{"formula": "(111)-oriented CoSi2 with a bare surface ending in the atomic planes Si, Co, Si", "case": "adsorbed atomic H, coverage 0.91 × 10¹⁴ cm⁻²", "xc": "r2SCAN on r2SCAN+rVV10 geometries", "electron work function (EWF) with adsorbate [eV]": 5.23}
{"formula": "adsorbate-free Rh (111) facet", "case": "intact adsorbed Hf(NMe2)4, coverage 1.01 × 10¹⁴ cm⁻²", "xc": "r2SCAN on r2SCAN+rVV10 geometries", "electron work function (EWF) with adsorbate [eV]": 3.33}
{"formula": "bare NiSi(010), in the setting Pnma, whose b is the shortest axis", "case": "intact adsorbed SiH3Cl, coverage 0.89 per nm²", "xc": "r2SCAN on r2SCAN+rVV10 geometries", "remark": "the thin slab distorts; the surface is metastable, as it has a lower form; partly dissociated, with a bond stretched by over 18%; at best metastable, as a reacted form is lower", "electron work function (EWF) with adsorbate [eV]": 4.86}
{"formula": "O/TiN(111) (1 ML in bulk-continuation N sites, 1/3 of the O present as OH)", "case": "intact adsorbed BF3, coverage 1.08 × 10¹⁴ cm⁻²", "xc": "r2SCAN on r2SCAN+rVV10 geometries", "remark": "an idealized termination", "electron work function (EWF) with adsorbate [eV]": 5.03}
{"formula": "bare NiAl(110)", "case": "intact adsorbed NH, coverage 1.08 per nm²", "xc": "r2SCAN on r2SCAN+rVV10 geometries", "electron work function (EWF) with adsorbate [eV]": 4.48}
{"formula": "Ir(111), with a quarter layer of O in fcc hollows (2×2)", "case": "intact adsorbed MeOH, coverage 0.98 per nm²", "xc": "r2SCAN on r2SCAN+rVV10 geometries", "electron work function (EWF) with adsorbate [eV]": 4.86}
{"formula": "adsorbate-free Ru (0001) facet", "case": "adsorbed atomic N, coverage 0.99 × 10¹⁴ cm⁻²", "xc": "r2SCAN on r2SCAN+rVV10 geometries", "electron work function (EWF) with adsorbate [eV]": 5.11}
{"formula": "adsorbate-free Cu (111) facet", "case": "reacted MoOCl4 (split into Cl3MoO (on Cu) and Cl (on Cu)), coverage 1.14 × 10¹⁴ cm⁻²", "xc": "r2SCAN on r2SCAN+rVV10 geometries", "remark": "other products may be lower", "electron work function (EWF) with adsorbate [eV]": 5.62}
{"formula": "bare RuAl(110) surface", "case": "intact adsorbed CH2, coverage 1.00 × 10¹⁴ cm⁻²", "xc": "r2SCAN on r2SCAN+rVV10 geometries", "electron work function (EWF) with adsorbate [eV]": 4.62}
{"formula": "bare W(110)", "case": "reacted MoCl5 (split into Cl2Mo (on W) and 3 × Cl (on W)), coverage 0.88 per nm²", "xc": "r2SCAN on r2SCAN+rVV10 geometries", "remark": "other products may be lower", "electron work function (EWF) with adsorbate [eV]": 4.53}
{"formula": "(110) surface of molybdenum with a 2×1 superstructure of oxygen in threefold hollows at half-monolayer coverage", "case": "intact adsorbed EtOH, coverage 0.89 × 10¹⁴ cm⁻²", "xc": "r2SCAN on r2SCAN+rVV10 geometries", "electron work function (EWF) with adsorbate [eV]": 4.07}
{"formula": "bare Co(0001)", "case": "reacted AlEt3 (split into C4H10Al (on Co) and C2H5 (on Co)), coverage 1.19 per nm²", "xc": "r2SCAN on r2SCAN+rVV10 geometries", "remark": "other products may be lower", "electron work function (EWF) with adsorbate [eV]": 3.99}